Simulation summary

[r²SCAN] Ir5In7 (I4mm): minimum iridium–indium bond distance d_min = 2.62 Å, distance between nearest iridium atoms = 2.71 Å
[r²SCAN] Rb2AlH5 (P4/mmm): CBM effective mass = 0.53 mₑ
[r²SCAN+U+rVV10 shifted to the HSE06 gap] Rb3K3NiBr8 (R-3m): photon energy at which the direct absorption coefficient reaches 1 μm⁻¹ = 4.28 eV, theoretical absorption edge offset above Eg = 0.32 eV, photon energy at which the direct absorption coefficient reaches 10 μm⁻¹ = 4.36 eV, α at 589 nm (direct transitions only) = 0.00 per μm, ideal PCE at 0.5 μm absorber thickness (direct transitions only) = 0.0 %
[r²SCAN+U] kieserite-type FeSO4·H2O: stiffness matrix element C11 = 127 GPa, stiffness matrix element C12 = 59.2 GPa, stiffness matrix element C13 = 35.1 GPa, stiffness matrix element C22 = 70.7 GPa, stiffness matrix element C23 = 25.7 GPa, stiffness matrix element C33 = 68.6 GPa